r2SCAN gives an O atom (bonded to 1 In, 1 Ga and 2 Zn; 2.60 Å from the defect) at interstitial H (charge -1; as H on metal; nearest metals Ga at 1.6 Å, In at 2.5 Å, In at 2.8 Å, In at 3.1 Å and Ga at 3.2 Å) in amorphous InGaZnO4 (remark: not checked against measurements; a learned potential made the glass; usually not the lowest form at this charge; without the cell's charged background, about 0.2 eV higher per unit of positive charge; with the core hole its sign may differ) an initial-state O 1s binding-energy shift (relative to its element's mean in the defect-free film) of -0.04 eV and an initial-state O 1s binding-energy shift (relative to the same atom without the defect) of -0.28 eV.